formula, space group, system, functional, remark, base-10 logarithm of the permeability in atoms per meter per second at 800 °C
VSi2, P6222, "interstitial B diffusion, in the fastest direction, along [001], under 1 bar each of B2H6 and H2, as if the solution stayed dilute and no compound formed", r2SCAN+rVV10 + harmonic transition-state theory on rescaled r2SCAN geometries and vibrations, "not checked against measurements; reaching this path from the most stable site may cost more; beyond the dilute limit, so only a formal value", 10.9